According to r2SCAN+rVV10, the band of the in-plane vibration of H bonded to three Mo (mixed with the up-and-down vibration of H bonded to three Mo; the 2nd highest in wavenumber of 3 such; one mode per cell) at the reacting site before the step SiH2* → SiH* + H* (earlier: SiH4 dissociates at its bond to H, then the fragment gives H to the face) on clean Mo(110) surface (cell covering 1.1 square nanometres) (remark: such values missed their lab check in r2SCAN+rVV10) has a harmonic wavenumber of 852 cm-1 and a harmonic freq. (deuterated, H → D) of 603 cm-1. At the r2SCAN+rVV10 level, the Ir_Ge defect in ordered GeSe0.25S0.75 (P-1) (ordered alloy, 2i site coordinated by 2 S and 1 Se, mean distance 2.48 Å) shows a net atomic charge of Ir from Bader analysis, defect charge state +1 of 0.25 e, a net atomic charge of Ir from Bader analysis, defect charge state 0 of 0.12 e, a net atomic charge of Ir from Bader analysis, defect charge state -1 of -0.01 e, a net atomic charge of Ir from Bader analysis, defect charge state -2 of -0.13 e and a net atomic charge of Ir from Bader analysis, defect charge state -3 of -0.26 e. According to DFT (PBEsol), the band of the twist of CH2 bonded to C and Ir (mixed with the wag of CH2 bonded to C and Ir; wag of CH2 bonded to two C; one mode per cell) at the reacting site after the step Ru(EtCp)2 → C14H17Ru* + H* (Ru(EtCp)2 dissociates at a C-H bond of an ethyl's CH3) on clean Ir(111) surface (cell covering 1.0 square nanometres) (remark: such values missed their lab check in r2SCAN+rVV10; the product may have lower forms) has a harmonic wavenumber of 1081 cm-1. According to B3LYP-D4/C-PCM, the second transition state in the aqueous cleavage of the Si-O bond of Si(OSiH3)3-OSiH3 (a cluster model of SiO2) by HF with H3PO4 (3 further explicit waters, etchant at 1 mol/L, its parts already together, associative path; at this point: H transfer) has a Si–O_LG distance (LG: leaving group) of 1.835 Å and an imaginary frequency (absolute value) of 572 cm-1.